DFT results

YCrO4F (space group C2/m) | r²SCAN | volume: 15 Å³ per atom
rhombohedral ordered Ba₀.₅Ca₀.₅O (space group R-3m) | r²SCAN | volume: 17 Å³ per atom
BiSbTeSe2 (space group R3m) | rev-vdW-DF2 | volume: 30 Å³ per atom
trigonal Ru₅InSr₁₈Na₆O₃₆ (space group P-3) | r²SCAN | volume: 14 Å³ per atom
YMoN3 (space group C2/c) | r²SCAN | volume: 15 Å³ per atom
Cu2InAlTe2Se2 (space group C2) | r2SCAN+rVV10 | volume: 26 Å³ per atom
triclinic Nb₈AgLi₃O₂₂ (space group P1) | r2SCANh | volume: 12 Å³ per atom
orthorhombic Rh₂Ti (space group Cmmm) | r²SCAN | volume: 14 Å³ per atom